First-principles data

Zr3MoRh2 (space group P-3m1) / r²SCAN / imaginary dielectric function ε2 (interband only) at 3 eV 21 / imaginary dielectric function ε2 (interband only) at 5 eV 14
SrMg2AuZn (space group I4mm) / r²SCAN / imaginary dielectric function ε2 (interband only) at 0.5 eV 63 / imaginary dielectric function ε2 (interband only) at 0.75 eV 45 / imaginary dielectric function ε2 (interband only) at 1 eV 24 / imaginary dielectric function ε2 (interband only) at 1.25 eV 17 / imaginary dielectric function ε2 (interband only) at 1.5 eV 16 / imaginary dielectric function ε2 (interband only) at 2 eV 9.9